Computed values

Task: estimate the r²SCAN result for Sc3Si5 on silicon doped at 3 × 10²⁰ cm⁻³ with phosphorus occupying 1/3 of the sites in plane 1.
Answer: n-type barrier height φBn -0.135 eV, depth of the Fermi level in the slab's own bands 0.13 eV and log10 of the n-type specific contact resistivity -9.48 Ω cm²